We ran DFT-PBEsol on In4Al2Sb3As3 in Pmm2 and found that its mean atomic volume is 29.4 Å³ per atom.

We ran PBE+U on trigonal BaCuF6V in P-31c and found that its a is 5.633 Å and its cell parameter along the c axis is 10.99 Å.

We ran DFT (LDA) on Al2SbAs in P-4m2 and found that its ΔEf is -0.27 eV per atom.

When rhombohedral BiInN2 in R-3m is calculated with DFT-PBE, the D_calc is 9.665 g/cc, the mean distance to the closest neighbouring atom is 2.434 Å, the a is 3.498 Å, the cell parameter along the c axis is 17.11 Å and the Bi-site bond length averaged over the 6 nearest neighbours is 2.558 Å.

We ran PBE+D3(BJ) on rhombohedral MoSTe in R3m and found that its mean atomic volume is 20.1 Å³ per atom.

When trigonal ordered ZnS0.5Se0.5 in P3m1 (under biaxial strain of +1% in the (11-20) plane) is calculated with DFT-r2SCAN, the lattice strain perpendicular to the (11-20) planes is -0.770 %.

When Sr2ZrVO6 in P4/mmm (+4.5% biaxial strain in the (001) plane) is calculated with DFT-HSE06, the magnetic moment per atom is 0.10 μ_B/atom.

When tetragonal BiLaO6Sc2 in P4/mmm is calculated with DFT-r2SCAN, the mean atomic volume is 13.3 Å³ per atom.

When orthorhombic BiPW in Pmn2_1 is calculated with PET-OMAD-S (machine-learned potential), the lowest zone-center optical phonon frequency (negative if imaginary) is 47.30 cm-1.

We ran PET-MAD-S 1.6 (machine-learned potential) on monoclinic ordered Hf0.5Zr0.5N in C2/m and found that its mean atomic volume is 11.9 Å³ per atom.

We ran rev-vdW-DF2 on hexagonal boron nitride (under uniaxial strain of +0.8% in the [11-20] direction) (remark: doubtful) and found that its direction-averaged hole mass mh (harmonic mean) is 1.160 m_0.

When hexagonal Ge6MnNi6 in P6/mmm is calculated with DFT-PBE, the maximum site-projected spin moment is 3.420 μB.

When cubic AlPtW6 in Pm-3 is calculated with PET-OMAD-S (machine-learned potential), the mean atomic volume is 15.3 Å³ per atom.

We ran DFT-PBE on CaCdZn in Ima2 and found that its density of states within about 0.2 eV of the Fermi energy is 0.573 states/eV per atom.

We ran DFT-PBE on rhombohedral CoMnSe2Zr2 in R3m (under biaxial strain of -3% in the (0001) plane) and found that its elastic strain energy is 21.01 meV per atom and its average in-plane normal stress (+ tensile, − compressive) is -6.639 GPa.

When monoclinic Al3GaIn2N6 in Cm (under biaxial strain of -1.5% in the (001) plane) is calculated with HSE06@PBE, the theoretical Eg is 2.91 eV.